Computed values

We ran r2SCAN+U on the (001) surface of BaFe4InO7 in P21 (ending in O over Fe, O and Fe, from the bulk band edges) and found that its EA is 3.97 eV.
When S4 Si1 Sn1 Sr1(011) surface in P2$_{1}$/m (top layer SnS$_{2}$, then SrS, from the bulk band edges) is calculated with HSE06, the EA is 3.29 eV.
We ran r2SCAN+rVV10 with HSE06 band edges on Al on Sb's site in Sb2S3 in C2/m (site 4i at 0.13 0 0.49) (remark: further charges may be stable) and found that its transition level (0/-2) above E$_{v}$ is 1.49 eV and its transition level (0/-2) below E$_{c}$ is 0.12 eV.
We ran PBE0 on a defect pair of calcium substituting for lanthanum and silicon substituting for aluminum in rhombohedral lanthanum aluminate in R$\bar{3}$c and found that its binding energy E$_{b}$ for Ca$_{\mathrm{La}}^{0}$ + Si$_{\mathrm{Al}}^{+1}$ -> (Ca$_{\mathrm{La}}$–Si$_{\mathrm{Al}}$)$^{+1}$ (positive means attraction) is 0.03 eV and its binding energy E$_{b}$ for Ca$_{\mathrm{La}}^{-1}$ + Si$_{\mathrm{Al}}^{+1}$ -> (Ca$_{\mathrm{La}}$–Si$_{\mathrm{Al}}$)$^{0}$ (positive means attraction) is 0.15 eV.
When phosphorus (P) in P$\bar{3}$m1 is calculated with HSE06, the calculated single-layer band gap is 2.69 eV.
When Cr on Bi's site in BiI3 in P-31m is calculated with r2SCAN+rVV10 with HSE06 band edges, the acceptor level (0/-1) above E$_{v}$ is 1.95 eV and the acceptor level (0/-1) below E$_{c}$ is 0.94 eV.
We ran r2SCAN on Co3 Ga2 Ge1(110) surface in Cmmm (top layer half a plane of Ge, then Co) and found that its half the trace of the surface stress tensor (tensile positive) is 2.2 N/m.
We ran r2SCAN on Ge1 S4 Si1(110) surface in I$\bar{4}$ (top layer half a plane of Ge, then S) and found that its energy of filled surface states above the top of the valence band is 0.58 eV, its energy of the lowest unoccupied surface state below the CBM is 0.12 eV and its half the trace of the surface stress tensor (tensile positive) is 1.0 N/m.
When the (0001) surface of KCd4As3 in R-3m (ending in half a plane of K over As) is calculated with r2SCAN+rVV10, the surface energy per unit area is 0.51 J/m2.
We ran HSE06 on a defect pair of indium substituting for tin and indium substituting for tin in cassiterite (tin dioxide) and found that its μ$_{spin}$(q = 0) is 2 μB, its μ$_{spin}$(q = -1) is 1 μB and its μ$_{spin}$(q = -2) is 0 μB.
When N4 Ta2 Zn1(111) surface in Fd$\bar{3}$m (top layer half a plane of Ta, then Zn) is calculated with r2SCAN, the displacement of surface tantalum atoms away from the middle of the slab is -0.19 Å.
We ran r2SCAN on Ge1 Si7 Ti4(011) surface in I2$_{1}$2$_{1}$2$_{1}$ (top layer TiSi$_{2}$, then TiGeSi) and found that its work function is 4.21 eV.
When Si on N's site in AlN in Fm-3m is calculated with r2SCAN with HSE06 band edges (remark: further charges may be stable), the triple donor level (+3/+2) above E$_{v}$ is 1.35 eV, the triple donor level (+3/+2) below E$_{c}$ is 4.71 eV, the double donor level (+2/+1) above E$_{v}$ is 1.65 eV, the double donor level (+2/+1) below E$_{c}$ is 4.40 eV, the donor level (+1/0) above E$_{v}$ is 2.07 eV and the donor level (+1/0) below E$_{c}$ is 3.99 eV. As measured, AlN (P63mc) has a defect level below the conduction band of 200 meV (for Si, donor, activation energy, approximate) and a defect level below the conduction band of 250 meV (for Si, donor ionization energy).
When As1 Cu1 Na2(310) surface in Cmcm (top layer As, then Na) is calculated with r2SCAN, the calculated energy gap at the surface is 0.60 eV.
We ran HSE06 on an oxygen divacancy in anatase (titanium dioxide) and found that its binding energy E$_{b}$ for V$_{\mathrm{O}}^{+2}$ + V$_{\mathrm{O}}^{+2}$ -> (V$_{\mathrm{O}}$–V$_{\mathrm{O}}$)$^{+4}$ (positive means attraction) is -0.19 eV.
We ran r2SCAN on the (010) surface of Mo2Cr3C2 in C2/m (ending in Mo2Cr3C2 over Mo2Cr3C2) and found that its work function is 4.05 eV.